Crystal & Method & d$_{TS}$(C-N), breaking bond [Å] & Imaginary frequency of the transition state (magnitude, rigid slab) [1/cm] & net Bader charge of the adsorbate at the transition state [e] & ZPE correction to E$_{a}$,fwd [eV] \\
\hline
elementary step CH$_{2}$NH* → CH$_{2}$* + NH* on the Al-terminated D0₂₃-ZrAl$_{3}$(110) slab & rev-vdW-DF2 & 2.07 & 420 & -1.87 & -0.13 \\